Computed values

We ran PBEsol on Cd4HgSe5 (I-4m2) and found that its formation energy from the elements is -0.49 eV/atom. We ran revTPSS on orthorhombic Nb4W2SiGe3 (Amm2) (remark: doubtful: it includes the strain energy of another functional's geometry) and found that its formation energy from the elements is -0.38 eV/atom. We ran HSE06 on Fe5Sb2As2 (Imm2) (remark: doubtful: it includes the strain energy of another functional's geometry) and found that its formation energy from the elements is 0.04 eV/atom. When monoclinic Ag8Ga2Sb (C2/m) is calculated with LDA, the formation energy from the elements is 0.00 eV/atom.